Simulation summary

Tl3AsSe2S (space group Cm) / GGA-PBEsol / average Se nearest-neighbor distance 2.426 Å / average S nearest-neighbor distance 2.256 Å
monoclinic Pb₂Ge₂SeS₂Te₃ (space group Cm) / LDA / average Se nearest-neighbor distance 2.483 Å / average S nearest-neighbor distance 2.371 Å